Computed values

When YInSiO₄ [No. 62] is calculated with r²SCAN with independent particles and HSE06's gap, at long wavelengths, the long-wavelength birefringence in the independent-particle approximation is 0.258 and the long-wavelength refractive index (IPA) is 2.16.